Formula, Case, Theory, Remark, Result
gas-phase dissociative electron attachment e⁻ + SbH2(OtBu) → SbH(OtBu) + H⁻, -, CCSD(T)//ωB97X-D3(BJ), not checked against measurements, thermodynamic threshold (T = 0 K) 1.99 eV
bare rutile TiO2(110), "ordered monolayer of the thiol C6H5F9S (R-SH → RS* + H*, R = 1H,1H,2H,2H-perfluorohexyl, H* on a surface anion)", optB88-vdW on rev-vdW-DF2 geometries, "not checked against measurements; sensitive to the slab's thickness; a small difference, which magnifies errors; at one density or more, protons moved, so the layer isn't quite the equation's product", reaction energy per additional molecule as coverage goes from 2.61 to 3.49 nm⁻² (negative if favourable) -1.8 eV
H-passivated Si(100)-2×1 surface made up of H–Si–Si–H dimers, "band of the wag of H bonded to Ru and Si (one mode per cell) at the reacting site after the step Si-H* + Ru(EtCp)(dmpd) → Si-Ru(EtCp)* + Hdmpd (dmpd = 2,4-dimethylpentadienyl), in-plane cell area of 1.2 nm²", rev-vdW-DF2, not checked against measurements; the product may have lower forms, infrared intensity per cell for polarization perpendicular to the surface 1.8 km/mol
"AlAs:Zn (F-43m, N_Zn = 6.8×10²⁰ cm⁻³, 3.12% of Al sites)", "periodic dopants in the neutral charge state, lattice vectors of the r2SCAN-relaxed undoped host, spin-orbit effects omitted", TASK on r²SCAN geometries, not checked against measurements, "distance of the Fermi level below the top of the valence band when as many holes are added to the undoped host's rigid bands 0.145 eV; DOS at the Fermi level in the rigid-band approximation (undoped host, same hole density) 6.9e+21 per eV per cm³"
rearranged form of α-cristobalite SiO2(101) with NH2, "recoil ejection of Si(NH2) from the surface, kick along the outward normal to the group Si(NH2) as a whole, which has 3 Si-O bonds to the surface and whose Si lies 2.35 Å below the highest atom, 1.63 nm² cell at 0 K, one trajectory after a recoil of 25.7 eV", r²SCAN molecular dynamics, -, height gain of the Si(NH2) after 54.18 fs 3.52 Å; height gain of the Si(NH2) after 66.18 fs 4.02 Å
N2 on Ge(100)-(2×1) with each dimer atom capped by a single Cl, molecularly adsorbed at 0.78 per nm², ωB97M-V//r²SCAN+rVV10, not checked against measurements, "E_slab+ads − E_slab − E_ads,free -0.10 eV"
transition state of the gas-phase ligand exchange Nb(N(CH3)2)5 + SiH2Cl2 → Nb(N(CH3)2)4Cl + SiH2ClN(CH3)2, singlet PES, ωB97X-D3(BJ), -, length of the breaking Nb–N bond 2.42 Å; order of the breaking niobium-nitrogen bond from Mayer analysis 0.39; length of the breaking Si–Cl bond 2.21 Å; order of the breaking silicon-chlorine bond from Mayer analysis 0.74; Nb-Cl distance (forming bond) 2.74 Å; Mayer bond index for the forming Nb-Cl bond 0.55
C6H6/Rh(100) adsorption system, -, rev-vdW-DF2, -, "shortest interfacial C–Rh bond, adsorbate C to surface Rh 2.12 Å; longest C-C bond length in the adsorbate 1.46 Å"